rev-vdW-DF2//r2SCAN+rVV10 run on 2×1-reconstructed Ge(001), otherwise H-terminated, reaction SiHCl3(g) → SiHCl2* + Cl* (dissociative adsorption; SiHCl2 goes to the Ge atom and Cl to the Sn atom) at neighbouring atoms of two dimers in one row (bare Ge and bare Sn), 2.56 nm² surface cell (remark: r2SCAN+rVV10 missed its lab check on barriers) finished: surface reaction barrier from the adsorbed reactant, E_act = 0.49 eV, apparent barrier referenced to separated reactants = 0.06 eV, reverse barrier = 1.32 eV, overall activation energy, largest rise from any state to a later one = 0.49 eV
LAK on r2SCAN geometries run on non-crystalline InGaZnO4, O atom (bonded to 2 In, 1 Ga and 1 Zn; 2.06 Å from the defect) at an O vacancy with one H 4.2 Å away (charge -1; as H on metal; the missing O was bonded to 2 In, 1 Ga and 1 Zn; the metals nearest to the vacant site are In at 1.6 Å, In at 2.0 Å, Zn at 2.2 Å, Ga at 3.3 Å and Ga at 3.4 Å) (remark: such values missed their lab check; a learned potential made the glass; metals trap two of the electrons, and in HSE06 such forms are almost never as stable as charge +1) finished: ¹⁷O QCC (C_Q) = 1.77 MHz
r2SCAN+rVV10 run on SiH3(NMe2) adsorbed on Si(111), with one OH on each top Si atom, molecular adsorption, coverage 0.87 nm⁻² (remark: an idealized termination) finished: adsorbate net charge from Bader analysis = 0.07 e, vacuum level shift ΔE_vac due to adsorption = -0.26 eV
LAK on r2SCAN geometries run on amorphous In-Zn oxide (In:Zn = 2:1), Zn atom (bonded to 4 O at 1.94 to 2.00 Å), defect-free, quenched sample 7 (remark: such values missed their lab check; a learned potential made the glass; the sign means little, as η is near 1) finished: ⁶⁷Zn quadrupolar coupling constant C_Q = 16.3 MHz
PBEsol on HSE06 geometries run on Si2N2O (Cmc21), defect pair of a N-on-O antisite defect and B replacing Si, charge 0, spin 1, about C1 symmetry, nucleus: N with 3 Si at 1.71 to 1.73 Å, 2.79 Å from the atom with the most spin finished: ¹⁴N isotropic hyperfine coupling constant = 2.57 MHz, ¹⁴N anisotropic hyperfine constant b (A∥ = a + 2b) = 1.38 MHz, ¹⁴N NQCC = -1.93 MHz, N↑ − N↓ in the atom's Voronoi cell = 0.052 electrons
r2SCAN on r2SCAN+rVV10 geometries run on bare monoclinic HfO2(-111), C atom (bonded to 3 H and Pt; one of 2 alike) of intact adsorbed Pt(MeCp)Me3, coverage 0.76 per nm² finished: Bader effective charge of carbon in the ground state = -0.05 e, Bader charge of C with the core hole (hole charge included) = -1.01 e, extra electrons in the adsorbate's Bader volumes with the core hole relative to the ground state (overestimate of charge transfer) = 0.09, initial-state ΔBE(C 1s) range across like atoms (max − min) = 0.24 eV
harmonic transition-state theory on r2SCAN+rVV10//rev-vdW-DF2 run on the reaction SiH2I2* → SiHI2* + H* on Si-terminated C54-TiSi2(111) precovered with 5.9 I per nm², 1.36 nm² cell (remark: the same calculation in rev-vdW-DF2 missed its lab check on clean surfaces' barriers; the surface itself rearranges; the layer rearranges into a higher form than its reference, and a lower one may exist; the layer has a lower arrangement that the search missed; only an estimate, as no saddle converged) finished: lg(k_rev/s⁻¹) at 300 °C, site-normalised, unit coverages = 2.6
PBEsol on HSE06 geometries run on beta-Ga2O3, defect pair of Li replacing Ga and Hf replacing Ga, charge +1, spin 1, on the Ga site with 4 O at a mean 1.84 Å and the Ga site with 6 O at a mean 2.00 Å, about C1 symmetry finished: integrated spin density summed over all Ga sites = -0.03 electrons, integrated spin density summed over all Hf sites = 0.00 electrons, integrated spin density summed over all Li sites = -0.01 electrons, integrated spin density summed over all O sites = 2.04 electrons
r2SCAN+rVV10 run on Zn-substituted Pbca ZrO2 (antipolar orthorhombic), Zn/(all cations) = 3.12%, compensating O vacancy site fraction = 1.56%, coherent with the (001) plane of the polar phase at +2% biaxial strain, in its own most stable orientation, one SQS supercell (Zr31ZnO63) finished: effective number of nearest neighbors of Zn = 5.7, mean bond length at Zn sites = 2.161 Å, effective number of nearest neighbors of Zr = 6.7, mean bond length at Zr sites = 2.158 Å, effective number of nearest neighbors of O = 3.4, mean bond length at O sites = 2.156 Å
r2SCAN+rVV10 run on (0001) face of beta-Si3N4 bearing 6.0 chlorine atoms and 6.0 NH groups per square nanometer, etch step (*N)2(*NH)SiCl + HF(g) + H2O(g) → (*N)2SiClF + *NH2 + H2O(g) (HF breaking the Si-N back bond (to *NH), with H2O as the proton's relay), 1.50 nm² surface cell (remark: this method missed its lab check on barriers; a lower path may exist; the path runs on past a lower adduct) finished: E(TS) − E(adsorbed reactants) = 2.14 eV, ΔE‡ measured from the separated reactants = 1.39 eV, reverse barrier from an intermediate = 1.18 eV
HSE06 run on chlorine substituting for oxygen in amorphous indium gallium zinc oxide (In:Ga:Zn = 2:3:1) (remark: a learned potential made the glass; not checked against measurements; the sites that gave a value needn't be typical) finished: standard deviation over sites of the Fermi level, counted upwards from the conduction band minimum, at which the ion takes two electrons and parts into a neutral O vacancy and a distant ion (charge +1) = 0.44 eV
HSE06 on r2SCAN geometries run on amorphous indium gallium zinc oxide with an atomic ratio of In:Ga:Zn = 1:4:1, O atom (bonded to 1 In and 2 Ga; 2.59 Å from the defect) at an O vacancy holding one H (charge -1; as H on metal; the missing O was bonded to 1 In and 3 Ga; nearest metals Ga at 1.8 Å, Ga at 2.0 Å, In at 2.5 Å, Ga at 2.5 Å and Ga at 3.1 Å) (remark: such values missed their lab check; a learned potential made the glass; metals trap two of the electrons, and in HSE06 such forms are almost never as stable as charge +1) finished: ¹⁷O QCC (C_Q) = 5.76 MHz
LAK on r2SCAN geometries run on amorphous indium gallium zinc oxide with an atomic ratio of In:Ga:Zn = 3:1:1, O atom (bonded to 1 In and 2 Ga at 1.83 to 2.11 Å), pristine structure from quench run 5 (remark: such values missed their lab check; a learned potential made the glass) finished: ¹⁷O QCC (C_Q) = 4.38 MHz
HSE06 ΔSCF run on SiO2 on polar 4H-SiC surfaces, C atom (bonded to 1 N at 1.47 Å and 3 Si at 1.87 to 1.90 Å; bonded to the added N; 0.7 Å into the 4H-SiC from the interface at the C face (000-1) of 4H-SiC) at a C dangling bond (backed by three Si) with added NH2 (charge 0; 0.6 Å into the amorphous SiO2 from the interface at the C face (000-1) of 4H-SiC) in a stack (remark: atoms' shifts narrowly missed their lab check; one small model of the interface) finished: EB(C 1s, with defect) − EB(C 1s, same atom without defect) = 0.68 eV
r2SCAN+rVV10 run on bare Au(111) facet, reaction SiH2Cl2 → SiH2Cl* + Cl* (dissociative adsorption), 1.16 nm² surface cell (remark: this method missed its lab check on barriers; a lower path may exist) finished: surface reaction barrier from the adsorbed reactant, E_act = 1.11 eV, apparent barrier referenced to separated reactants = 0.60 eV, reverse barrier = 0.76 eV, overall activation energy, largest rise from any state to a later one = 1.11 eV
r2SCAN-D4//ωB97X-D3(BJ) run on the gas-phase protolysis TaH2(NH2)Cp2 + NH3 → TaH(NH2)2Cp2 + H2 (remark: the same calculation in ωB97M-V missed its lab check on activation energies) finished: enthalpy of the singlet transition state relative to the separated reactants at 298 K = 100.1 kJ/mol
r2SCAN+rVV10 on r2SCAN geometries run on clean Ge(100)-p(2×2) buckled-dimer surface after addition of 1.6 HCl per nm², recoil ejection of Cl from the surface, PKA: outermost Cl with 1 Cl–Ge bond to the surface, direction: outward normal, cell: 1.28 nm², temperature: 0 K (remark: the same calculation in r2SCAN missed its lab check on differences between elements' cohesive energies) finished: energy cost of removing a neutral chlorine atom with all atomic positions fixed = 3.72 eV
binary-encounter-Bethe (BEB) theory on G0W0 levels//ωB97X-D3(BJ) run on gaseous AsCl2(SH), name: dichloro(sulfanyl)arsine (remark: not checked against measurements) finished: Maxwellian electron-impact ionization rate coefficient at Te = 2 eV = 3.9e-16 m³/s, Maxwellian electron-impact ionization rate coefficient at Te = 3 eV = 3.4e-15 m³/s, Maxwellian electron-impact ionization rate coefficient at Te = 5 eV = 2.2e-14 m³/s, Maxwellian electron-impact ionization rate coefficient at Te = 10 eV = 1.1e-13 m³/s
ωB97M-V/SMD//B3LYP-D4 run on aqueous-phase Si–O bond-breaking reaction between H3PO4 and Si(OH)3-OH, 6 additional explicit water molecules, 1 M etchant, associative mechanism (remark: this method missed its lab check) finished: relative electronic energy of the product complex (separated reactants set to zero) = -50.2 kJ/mol
harmonic transition-state theory on rev-vdW-DF2 run on the reaction CH2CHC* → CHCHC* + H* on Al/Cu-terminated θ-CuAl2(101) (remark: this method missed its lab check on barriers; the surface itself rearranges) finished: log10 of the forward rate coefficient in s⁻¹ at 200 °C = 2.6, log10 of the forward rate coefficient in s⁻¹ at 300 °C = 4.5, log10 of the forward rate coefficient in s⁻¹ at 400 °C = 5.8, lg(k_rev/s⁻¹) at 300 °C, site-normalised, unit coverages = 4.4
rev-vdW-DF2 run on CO adsorbed on Al/Ir-terminated IrAl(110) precovered with 6.8 Al(CH3) per nm², 1.02 nm² cell (remark: this method missed its lab check on clean surfaces) finished: adsorption energy E_ads (negative = bound) = -0.59 eV, change in adsorption energy relative to the clean surface (positive = weaker binding) = 1.60 eV
r2SCAN+rVV10 run on hydroxylated wz-ZnO(0001) with 5.6 bridging OH per nm², etch step *Zn + *OH + HF(g) + H2O(g) → *Zn-F + H2O(g) + H2O(g) (HF turning OH into H2O, with H2O as the proton's relay), 1.08 nm² surface cell (remark: other bonds change too; the polar slab has an unscreened field; the saddle covers only a later part of the step) finished: zero-point correction to the activation barrier (from the start of the path) = -0.05 eV, zero-point vibrational energy (ZPVE) contribution to the transition state energy relative to isolated reactants = 0.27 eV
RPBE run on a 3-atom Mg cluster on Pt(111), lowest form found, unreacted with the surface (remark: the same calculation in r2SCAN+rVV10 missed its lab check) finished: energy gain per atom on clustering of isolated adatoms (positive if clustering is favorable) = -0.14 eV, energy cost of splitting off one atom as an isolated adatom = -0.18 eV, excess energy per atom relative to the bulk metal = -1.19 eV, mean adsorption energy per atom relative to free atoms (positive = exothermic) = 2.52 eV
HSE06 run on zinc-blende InP (F-43m), Mg on In's site next to P on In's site, charge 0, spin 1/2, about C1 symmetry, nucleus: In with 4 P at 2.55 to 2.60 Å, 6.38 Å from the atom with the most spin finished: N↑ − N↓ in the atom's Voronoi cell = 0.011 electrons, s contribution to the site's PAW-sphere spin magnetisation = 0.003 electrons, PAW-sphere p spin population of the atom = 0.005 electrons, d-projected spin magnetization within the atom's PAW sphere = 0.003 electrons
rev-vdW-DF2 run on bare Ir(111), band of the antisymmetric Mo-O stretch of O bonded to Ir and Mo (one mode per cell) at the reacting site before the step MoO2Cl* → MoO2* + Cl* (earlier: MoO2Cl2 dissociates at its bond to Cl), 1.0 nm² cell finished: average bond length for the stretching mode = 1.780 Å
rev-vdW-DF2 run on bare Rh(111), ordered monolayer of the thiol C12H10S (R-SH → RS* + ½ H2, R = biphenyl-4-yl), 4.02 molecules per nm², 2 per cell (remark: this kind of calculation missed its lab check; such tilts were far too large) finished: average angle between the molecular tails and the surface normal = 35 °
r2SCAN run on amorphous indium gallium zinc oxide with an atomic ratio of In:Ga:Zn = 2:1:1, O atom (bonded to 1 In, 2 Ga and 1 Zn; 2.73 Å from the defect) at interstitial H (charge -1; as H on metal; nearest metals Ga at 1.6 Å, In at 2.6 Å, Ga at 2.7 Å, Zn at 2.7 Å and Ga at 2.8 Å) (remark: not checked against measurements; a learned potential made the glass; usually not the lowest form at this charge; without the cell's charged background, about 0.2 eV higher per unit of positive charge; with the core hole its sign may differ) finished: O 1s XPS binding energy shift (initial-state approximation) referenced to the mean of all O sites in the defect-free film = -0.25 eV, O 1s BE shift (initial state only, same atom, defective minus pristine) = -0.31 eV
HSE06 run on wurtzite AlN (P63mc), Ca on Al's site next to a vacancy of Al, net spin 1 μB at charge -1 and 2 μB at charge -2, in a metastable form at charge -2 (remark: a lower electronic state was found; the pair isn't bound at some charges; such energies were too low in their lab check) finished: vertical optical emission energy, conduction band to defect, charge -1 before capture = 0.20 eV, Franck-Condon photoionization energy for electron release from charge -2 = 2.65 eV, vertical transition energy for radiative hole capture, initial charge state -2 = 2.94 eV, vertical optical ionization energy, hole to the valence band, initial charge state -1 = 5.39 eV
rev-vdW-DF2 run on bare Cu(110), ordered monolayer of the amine C8H19N (R-NH2 → RNH2*, R = octyl) (remark: not checked against measurements; a thicker slab binds a little more weakly; a small difference, which magnifies errors) finished: energy change per molecule added on taking the packing density from 3.72 to 4.46 per nm² (negative if energy is released) = -0.8 eV, energy change per molecule added on taking the packing density from 4.46 to 5.58 per nm² (negative if energy is released) = -1.1 eV
r2SCAN run on single H₂O (molecular or dissociated into 2 OH) in a-GaZnO (Ga:Zn = 5:1), EF = Ec, gaseous water as reference (remark: a learned potential made the glass; not checked against measurements, and a related check on crystals missed; without dispersion) finished: standard deviation over sites beside voids of the formation energy, charge 0, as two hydroxyls = 0.38 eV, formation-energy standard deviation over sites beside voids, charge 0, non-dissociated molecule = 0.37 eV
ωB97X-D3(BJ) run on entrance-channel complex of the protolysis RhF6(g) + (CH3)2NNH2(g) → Rh(CH3N(CH3)NH)F5(g) + HF(g), total spin 3/2 finished: H-F internuclear distance for the bond formed in going from reactants to products = 1.79 Å, Mayer bond index of the H-F bond that the reaction creates = 0.07
r2SCAN+rVV10 run on fluorine-terminated rutile SnO2(110) at 9.3 F nm⁻², reaction Sn* + 4 F* + 3 HCOOH(g) → Sn vacancy + SnF(HCOO)3(g) + 3 HF(g) at a top Sn atom (originally bonded to 5 O and 1 F), 1.29 nm² surface cell (remark: this method missed its lab check on which materials etch; sensitive to the slab's thickness) finished: overall reaction energy per atom removed = 5.34 eV